First-principles data

orthorhombic Ba₃CrO₆ (space group Cmc2₁) was studied in r2SCAN, where its ρ equals 4.61 g/cc, its formation energy with respect to competing phases equals 18 meV per atom and its cohesion energy equals 5.30 eV atom⁻¹.
Within revTPSS, orthorhombic ZrTa₂C₃ (space group Immm) is found to have a ρ of 11.72 g/cc and a total DOS at the Fermi energy of 0.29 per eV per atom.
Within r2SCAN, monoclinic lithium magnesium germanate (space group Pc) is found to have a ρ of 3.35 g/cc, a formation energy with respect to competing phases of -15 meV per atom and a cohesion energy of 4.87 eV atom⁻¹.
Si3As4 (space group I-42m) was studied in r2SCAN, where its ρ equals 4.17 g/cc, its formation energy with respect to competing phases equals 66 meV per atom and its cohesion energy equals 3.69 eV atom⁻¹.
TlGe3SbTe5 (space group R3m) was studied in r2SCAN+rVV10, where its ρ equals 6.69 g/cc, its formation energy with respect to competing phases equals 26 meV per atom and its cohesion energy equals 3.10 eV atom⁻¹.
Within PBEsol, hexagonal Tc₃Co (space group P6₃/mmc) is found to have a ρ of 11.32 g/cc, a formation energy with respect to competing phases of -33 meV per atom and a total DOS at the Fermi energy of 1.09 per eV per atom.
Within r2SCAN, tetragonal Li₂HgSiO₄ (space group I-42m) is found to have a ρ of 5.74 g/cc, a formation energy with respect to competing phases of 21 meV per atom and a cohesion energy of 4.57 eV atom⁻¹.
Within r2SCAN, hexagonal Cu₆ZnSi (space group P-6m2) is found to have a ρ of 8.41 g/cc, a formation energy with respect to competing phases of 11 meV per atom, a cohesion energy of 3.76 eV atom⁻¹ and a total DOS at the Fermi energy of 0.29 per eV per atom.